Task: estimate the HSE03 result for Y2Zn2NiPtGe4 in C222.
Answer: theoretical electronic band gap 0.00 eV